Calculations on substitutional Ta on the W site in W₂O₃(PO₄)₂ (Pnma) (4c site (0.2, 0.25, 0.6), most favorable growth conditions for this defect) with r2SCAN with HSE06 band edges yield a defect formation energy ΔHD,q (q = +2, EF = EV) of -0.06 eV, a defect formation energy ΔHD,q (q = 0, EF = EV) of 2.36 eV and a defect formation energy ΔHD,q (q = -1, EF = EV) of 4.03 eV.